{"compound": "RaSrTe4", "space_group": "I422", "method": "r²SCAN+rVV10", "formation energy per atom [eV atom⁻¹]": -1.3}
{"compound": "CaUTiO6 (calcium uranium titanium oxide)", "space_group": "P4/nmm", "system": "spin-unpolarized", "method": "r²SCAN+U", "formation energy per atom [eV atom⁻¹]": -3.3}
{"compound": "Ca-Ag compound Ca3Ag", "space_group": "Pnma", "method": "DFT-PBE", "formation energy per atom [eV atom⁻¹]": -0.2}
{"compound": "Ce-Ni-Al compound CeNiAl4", "space_group": "Cmcm", "method": "DFT-PBE", "formation energy per atom [eV atom⁻¹]": -0.5}
{"compound": "Fe3O4", "space_group": "C2/m", "method": "r²SCAN+U", "formation energy per atom [eV atom⁻¹]": -1.6, "measured": "Fe3O4 (cubic, Fd-3m): formation enthalpy -1118 kJ/mol, or -1.655 eV/atom"}
{"compound": "Eu4Se3F4", "space_group": "Amm2", "method": "DFT-r2SCAN", "formation energy per atom [eV atom⁻¹]": -3.1}
{"compound": "MnFeCoAs (manganese iron cobalt arsenide)", "space_group": "I41/amd", "method": "DFT-r2SCAN", "formation energy per atom [eV atom⁻¹]": -0.2}
{"compound": "HfVCo", "space_group": "Cmcm", "method": "DFT-r2SCAN", "formation energy per atom [eV atom⁻¹]": -0.2}
{"compound": "zirconium trichloride", "space_group": "Cmcm", "method": "r²SCAN+rVV10", "formation energy per atom [eV atom⁻¹]": -2.1, "measured": "ZrCl3 (phase not stated): formation enthalpy -170.7 kcal/mol (298 K)"}
{"compound": "zirconia", "space_group": "P-3m1", "method": "r²SCAN+D4", "formation energy per atom [eV atom⁻¹]": -3.5, "measured": "ZrO2 (baddeleyite, P21/c): formation enthalpy -1100.6 kJ/mol"}
{"compound": "SrLaScO4 (strontium lanthanum scandium oxide)", "space_group": "Cmc21", "method": "DFT-PBE", "formation energy per atom [eV atom⁻¹]": -3.3}
{"compound": "AsBrCl4", "space_group": "P-43m", "method": "rev-vdW-DF2", "formation energy per atom [eV atom⁻¹]": -0.5}